Calculations on PbY2ZrO6 [R3] with r²SCAN yield a volume of 14.6 Å³/atom.
Calculations on CuYLa2O5 [P21/m, no. 11] with r²SCAN yield a volume of 17.0 Å³/atom.
With PET-MAD, harmonic, on a structure that the potential relaxed and DFT didn't, we obtain for ZrAl2BaO6 [P-1, no. 2] a lowest optical phonon at Γ (negative if imaginary) by a learned potential of 56 cm⁻¹, a highest phonon at Γ without the LO shift by a learned potential of 907 cm⁻¹, a lowest phonon among the waves that double the cell (negative if imaginary) by a learned potential of 51 cm⁻¹, a most imaginary phonon (negative, or 0 if there is none) by a learned potential of 0 cm⁻¹, a top of the phonon spectrum by a learned potential of 959 cm⁻¹ and a mean phonon frequency by a learned potential of 393 cm⁻¹.
Calculations on RhOF [P21/c, no. 14] with r²SCAN yield a density of 6.87 g/cm³ and a cohesive energy of 4.31 eV/atom.
Calculations on MnKO2 [I-42d, no. 122] with r²SCAN yield a net magnetic moment of 0.00 μB/atom.
With r²SCAN, we obtain for Sn2RhCr [Amm2, no. 38] a density of 8.45 g/cm³, an energy above competing phases of 42 meV/atom, a cohesive energy of 4.13 eV/atom and a states at Fermi level of 0.36 per eV per atom.
With r2SCAN+DMFT at 600 K with a fixed double counting, paramagnetic, we obtain for Fe4NaN4 [R-3m, no. 166] a paramagnet's gap by DMFT of 0.0 eV, a largest instantaneous local moment along one axis by DMFT of 2.05 μB and a paramagnet's largest lasting local moment along one axis by DMFT of 0.75 μB.
With r2SCAN+rVV10, we obtain for Mg4CaTe5 [I-4, no. 82] (remark: the crystal is unstable) an energy to give off solid Te of 1.86 eV per Te atom.
Measurements on GaGeTe (R-3m) find a density of 5.3 g/cm³ (rhombohedral, directly measured, below X-ray density). With r2SCAN+rVV10, we obtain for α-gallium germanium telluride a density of 5.39 g/cm³ and a cohesive energy of 3.48 eV/atom.
With r2SCAN+rVV10, we obtain for RuCr2S5 [Cc, no. 9] (remark: the magnetic order is undecided) a net magnetic moment of 0.75 μB/atom.
Calculations on MoCoN2 [P63/mmc, no. 194] (spin polarization neglected) with r²SCAN yield a volume of 9.0 Å³/atom.
With r²SCAN, we obtain for Nb2TaO5 [Pm-3n, no. 223] a volume of 11.9 Å³/atom.